First-principles data

In3Al2PSb4 (R3m), (11-20)-oriented surface, 6.6 Å film | HSE12s (remark: doubtful: it includes the strain energy of another functional's geometry) | surface energy: 0.5 J/m²
BiAlTe3 (P2_1/m) | r2SCAN+D3(BJ)-ATM | hole mass (harmonic mean over directions): 0.614 m_e
GaAlSe3 (Cmc21) | r2SCAN+D3(BJ) | hole mass (harmonic mean over directions): 0.696 m_e | shear modulus (Hill average): 15.98 GPa | Young's modulus (Hill average): 42.11 GPa | Poisson's ratio (Hill average): 0.318
Ni4Al, thin film exposing the (001) face, about 7 Å thick, with Ga for the outermost Al | PBEsol | mean distance to the nearest neighbour: 2.424 Å | height between the outermost atoms: 5.436 Å | distance from a replaced site to the nearest atom of the rest of the film: 2.462 Å